compound  space group  method  remark  formation energy referenced to the C2/m phases of Ba6SSe3Te2 and Sr6SSe3Te2 [meV per atom]
Ba3Sr3SSe3Te2  Cm  AM05  doubtful: it includes the strain energy of another functional's geometry  4.028